{"formula": "uncovered (110) face of tungsten", "case": "surface W atom (bonded to 10 W, and to C of the adsorbate; level with the adsorbate-free surface's top heavy atom; one of 2 alike) beside the adsorbed product of the step AlMe2* → AlMe* + Me* (earlier: AlMe3 monomer dissociates at its bond to Me), adsorbate coverage of 0.88 per nm²", "xc": "r2SCAN on r2SCAN+rVV10 geometries", "remark": "the product may have lower forms", "Q_Bader of W (ground state) [e]": 0.20, "QTAIM charge of W in the presence of the core hole, including the hole's charge [e]": -0.39}